{"formula": "bare Cu(100)", "case": "ordered monolayer of the alkyne C14H26 (R-C≡CH → RCC* + ½ H2, R = dodecyl), 4.51 molecules per nm², 2 per cell", "xc": "r2SCAN+rVV10 on rev-vdW-DF2 geometries", "remark": "not checked against measurements", "reaction energy per molecule relative to the uncoated surface and gas-phase molecules (negative = favorable) [eV]": -2.30, "Φ_bare [eV]": 4.65}